Ca on La's site next to F on O's site in rhombohedral LaAlO3 (space group R-3c) was studied in HSE06, where its binding energy (positive if they attract) (Fermi level at the valence band's top) equals 0.03 eV, its binding energy (positive if they attract) (Fermi level at mid-gap) equals 0.28 eV and its binding energy (positive if they attract) (Fermi level at the conduction band's bottom) equals 0.28 eV. Gallium-site tin complexed with an oxygen vacancy in monoclinic gallium sesquioxide was studied in PBE0, where its binding energy (positive if they attract) (Sn_Ga(+1) + v_O(0) → Sn_Ga–v_O(+1)) equals 0.47 eV.